r²SCAN+rVV10 run on ZnCaKBr5 in C2/c, #15 finished: hole mass (at 5° from [101]) = 1.4 m_e, hole mass (along b) = 3.9 m_e, hole mass (at 10° from [10−1]) = 5.2 m_e
r²SCAN+rVV10 run on C15H19NO in P-1, #2 finished: hole mass (at 2° from a) = 2.4 m_e, hole mass (at 9° from [01−1]) = 20 m_e, hole mass (at 26° from the normal to the ac plane) = 31 m_e
r2SCAN run on ScPaGe2O8 in I-4m2 finished: hole mass (in the ab plane) = 1.3 m_e, hole mass (along c) = 10 m_e
r2SCAN run on LiBF4·H2O in Pnna, #52 finished: hole mass (along b) = 12 m_e, hole mass (along c) = 38 m_e, hole mass (along a) = 48 m_e
r2SCAN run on Ca2NbN3 in Cmce finished: hole mass (along a) = 0.39 m_e, hole mass (along c) = 1.5 m_e, hole mass (along b) = 42 m_e
r²SCAN+U run on Fe2CaBa3O9 in P63/mmc, #194 finished: hole mass (in the ab plane) = 2.4 m_e, hole mass (along c) = 4.3 m_e
r2SCAN run on α-spodumene (AlLiSi2O6) finished: hole mass (at 10° from c) = 1.5 m_e, hole mass (along b) = 3.8 m_e, hole mass (at 10° from the normal to the bc plane) = 20 m_e
r²SCAN+U run on MnCdO2Cl in P21/m, #11 finished: hole mass (along b) = 0.63 m_e
r²SCAN+U run on TiTl3F6 in Immm, #71 finished: hole mass (along a) = 14 m_e, hole mass (along c) = 24 m_e
r²SCAN+rVV10 run on AuYBaSeS2 in Cmcm, #63 finished: hole mass (along a) = 0.56 m_e, hole mass (along c) = 0.88 m_e, hole mass (along b) = 7.5 m_e
r²SCAN+rVV10 run on C4H4B2N20 in P-1, #2 finished: hole mass (at 10° from [11−1]) = 11 m_e, hole mass (at 8° from [101]) = 24 m_e, hole mass (at 20° from [1−10]) = 49 m_e
r²SCAN+rVV10 run on PuAgNaSe3 in Cmcm, #63 finished: hole mass (along c) = 0.78 m_e, hole mass (along a) = 3.9 m_e
r²SCAN+rVV10 run on ZnSr2As2 in Ibam, #72 finished: hole mass (along b) = 0.37 m_e, hole mass (along c) = 0.88 m_e, hole mass (along a) = 1.1 m_e
r2SCAN run on Dion–Jacobson layered perovskite Nb3Ca2KO10 in P21/m, #11 finished: hole mass (along a) = 1.4 m_e, hole mass (along b) = 12 m_e
r2SCAN run on AmO2H2Cl in P21/m, #11 finished: hole mass (along b) = 31 m_e, hole mass (along c) = 41 m_e
r2SCAN run on ZnCaSrP2 in Cmc21, #36 finished: hole mass (along a) = 0.34 m_e, hole mass (along b) = 0.86 m_e, hole mass (along c) = 0.93 m_e